First-principles data

## TiTaBi in P4/nmm, #129
r²SCAN+rVV10 results
interband ε2 (0.5 eV): 47
interband ε2 (0.75 eV): 38
interband ε2 (1 eV): 43
interband ε2 (1.25 eV): 25
interband ε2 (1.5 eV): 23
interband ε2 (2 eV): 11

## BaPd4Si4 in I4/m, #87
r2SCAN results
interband ε2 (3 eV): 17
interband ε2 (5 eV): 7.0

## NbV8W3 in P3m1
r2SCAN results
interband ε2 (0.5 eV): 47
interband ε2 (0.75 eV): 44
interband ε2 (1 eV): 44
interband ε2 (1.25 eV): 41
interband ε2 (1.5 eV): 40
interband ε2 (2 eV): 36

## ZrIr6Si4 in P-6m2
r2SCAN results
interband ε2 (3 eV): 18
interband ε2 (5 eV): 11

## ScPd3Au3 in R-3, #148
r2SCAN results
interband ε2 (3 eV): 15
interband ε2 (5 eV): 6.5

## Sc4PdAl12 in Im-3m, #229
r2SCAN results
interband ε2 (3 eV): 17
interband ε2 (5 eV): 10

## Pt5Ag2ZnB2 in P4/mbm, #127
r2SCAN results
interband ε2 (0.5 eV): 72
interband ε2 (0.75 eV): 57
interband ε2 (1 eV): 38
interband ε2 (1.25 eV): 26
interband ε2 (1.5 eV): 24
interband ε2 (2 eV): 16

## CaGa5 in Immm, #71
r2SCAN results
interband ε2 (3 eV): 15
interband ε2 (5 eV): 3.9

## Cr2MnAl in Immm, #71
r2SCAN results
interband ε2 (0.5 eV): 18
interband ε2 (0.75 eV): 29
interband ε2 (1 eV): 29
interband ε2 (1.25 eV): 29
interband ε2 (1.5 eV): 24
interband ε2 (2 eV): 17

## La3BiTe2 in P-3m1, #164
r²SCAN+rVV10 results
interband ε2 (0.5 eV): 14
interband ε2 (0.75 eV): 3.6
interband ε2 (1 eV): 1.8
interband ε2 (1.25 eV): 1.8
interband ε2 (1.5 eV): 2.5
interband ε2 (2 eV): 6.2

## PrO in Fm-3m
r2SCAN results
interband ε2 (3 eV): 1.2
interband ε2 (5 eV): 0.35

## ZrRuAl in Pnma
r2SCAN results
interband ε2 (3 eV): 17
interband ε2 (5 eV): 8.6

## HfPd2Au2 in C2/m
r2SCAN results
interband ε2 (0.5 eV): 53
interband ε2 (0.75 eV): 35
interband ε2 (1 eV): 21
interband ε2 (1.25 eV): 16
interband ε2 (1.5 eV): 15
interband ε2 (2 eV): 20

## BaRh3Si6 in Cmcm
r2SCAN results
interband ε2 (0.5 eV): 29
interband ε2 (0.75 eV): 22
interband ε2 (1 eV): 20
interband ε2 (1.25 eV): 18
interband ε2 (1.5 eV): 16
interband ε2 (2 eV): 19

## TmAlGe in Cmcm, #63
r2SCAN results
interband ε2 (0.5 eV): 21
interband ε2 (0.75 eV): 20
interband ε2 (1 eV): 29
interband ε2 (1.25 eV): 25
interband ε2 (1.5 eV): 21
interband ε2 (2 eV): 24

## La2NiZn5 in Cmcm, #63
r2SCAN results
interband ε2 (0.5 eV): 106
interband ε2 (0.75 eV): 76
interband ε2 (1 eV): 55
interband ε2 (1.25 eV): 38
interband ε2 (1.5 eV): 23
interband ε2 (2 eV): 17

## MgIr2Cu in C2/m, #12
r2SCAN results
interband ε2 (3 eV): 14
interband ε2 (5 eV): 6.2

## Pd6PtCu5 in P2/m
r2SCAN results
interband ε2 (0.5 eV): 122
interband ε2 (0.75 eV): 60
interband ε2 (1 eV): 43
interband ε2 (1.25 eV): 33
interband ε2 (1.5 eV): 26
interband ε2 (2 eV): 17

## Ta6FeGa2 in P-62m, #189
r2SCAN results
interband ε2 (0.5 eV): 58
interband ε2 (0.75 eV): 45
interband ε2 (1 eV): 37
interband ε2 (1.25 eV): 31
interband ε2 (1.5 eV): 28
interband ε2 (2 eV): 24

## MgZrP2 in R-3m, #166
r2SCAN results
interband ε2 (3 eV): 5.9
interband ε2 (5 eV): 14

## BaPdZnAl in R3m, #160
r2SCAN results
interband ε2 (3 eV): 4.1
interband ε2 (5 eV): 4.8

## V3As2 in P4/m, #83
r2SCAN results
interband ε2 (3 eV): 14
interband ε2 (5 eV): 12

## Hf2Ta2C3 in C2/m
r2SCAN results
interband ε2 (3 eV): 12
interband ε2 (5 eV): 9.8

## Sc3NiGe3 in C2/m, #12
r2SCAN results
interband ε2 (3 eV): 14
interband ε2 (5 eV): 11